Calculated properties

We ran r²SCAN+rVV10 on I4/mcm TiSb2(112) on Pm-3m ErMg(111), fit 3 and found that its work of interfacial separation is 2.76 J m⁻², its shortest distance across the interface is 2.96 Å and its contact potential difference Φ(TiSb2) − Φ(ErMg) is 1.94 eV.